| formula | space group | theory | calculated direct band gap [eV] |
|---|---|---|---|
| Ca2CuO2F2 | I4/mmm | DFT (r2SCAN) | 1.27 |
| Li5Fe2N4 | I222 | DFT (r2SCAN) | 0.52 |